{"compound": "dissociation of adsorbed Rh(acac)(CO)2 into Rh(CO)2* and acac* on rhodium(111) bearing a CH3 precoverage of 6.4 nm⁻²", "system": "1.57 nm² cell, acac: acetylacetonate", "method": "rev-vdW-DF2", "remark": "this method missed its lab check on clean surfaces' barriers; DFT didn't follow the whole path", "ETS − EIS, with the adsorbed reactant as initial state [eV]": 2.80, "ΔΔE_TS (covered − clean, each vs. gas phase) [eV]": 2.60}
{"compound": "the reaction Ni(CH2CHCH2)(Cp)* → Ni(cyclo[CCHCHCHCH])(CH2CHCH2)* + H* on Al-terminated NiAl(100)", "method": "harmonic transition-state theory on optB88-vdW//rev-vdW-DF2", "remark": "the same calculation in rev-vdW-DF2 missed its lab check on barriers; an adsorbate's ring lies on the surface, and has nearly left its metal", "log10 of the reverse rate coefficient in s⁻¹ per surface site at 300 °C, for unit coverages of the reacting species": -0.8}
{"compound": "gaseous NbCl5(thf)", "system": "name: pentachloro(tetrahydrofuran)niobium", "method": "binary-encounter-Bethe (BEB) theory on Hartree-Fock orbitals with an ωB97M-V threshold", "remark": "not checked against measurements", "σ_max (total electron-impact ionization) [Å²]": 29.2, "electron energy E_max at peak ionization cross section [eV]": 76}
{"compound": "A-type lanthanum oxide", "system": "pair made of an O vacancy defect and Ge replacing La, charge -1, on the O site with 4 La at 2.37 to 2.45 Å, atom: O with 3 La at 2.29 to 2.33 Å, 3.3 Å from the defect", "method": "PBEsol ΔSCF on r2SCAN geometries", "remark": "such values missed their lab check", "O 1s binding energy shift with respect to the corresponding site in the pristine bulk [eV]": -0.56, "ΔEB(O 1s) relative to the perfect-crystal O site average [eV]": -0.43}
{"compound": "bimolecular gas-phase abstraction step GeH3 + PtCl2(CO)2 → GeH3Cl + PtCl(CO)2", "method": "ωB97M-V//ωB97X-D3(BJ)", "Eckart tunneling correction factor for the highest transition state at 100 °C": 1, "Eckart tunneling correction factor for the highest transition state at 200 °C": 1, "Eckart tunneling correction factor for the highest transition state at 300 °C": 1, "Eckart tunneling correction factor for the highest transition state at 400 °C": 1}
{"compound": "Cl_O in a-InGaZnO4 (cooling rate 270 K/ps)", "system": "mean over sites", "method": "r²SCAN", "remark": "a learned potential made the glass; not checked against measurements; a lower hop is often missed; one hop doesn't show how mobile it is; the sites that gave a value needn't be typical", "lowest barrier to a single site-to-site hop of Cl, q = +1 [eV]": 1.82}
{"compound": "bixbyite indium oxide", "space_group": "Ia-3, No. 206", "system": "Tc replacing In, on the In site with 6 O neighbours at a mean 2.19 Å, net spin 2 μB at charge +2 and 3 μB at charge +1, in a metastable form at charge +1", "method": "HISS", "remark": "the host also self-traps holes; such values missed their lab check", "vertical luminescence energy for valence-band hole capture, initial defect charge +1 [eV]": 0.59, "vertical photoionization energy for hole emission from charge state +2 [eV]": 3.18}
{"compound": "tantalum disilicide", "space_group": "P6222, No. 180", "system": "N at a vacancy trap on the Ta sublattice, N next to 4 Si", "method": "r2SCAN+rVV10 on rescaled r2SCAN geometries", "remark": "not checked against measurements", "ZPE-uncorrected E_bind(N_i–vacancy) with attraction taken as positive [eV]": 1.02, "vacancy trap binding energy for the nitrogen interstitial (attraction positive, r2SCAN ZPVE included) [eV]": 1.05}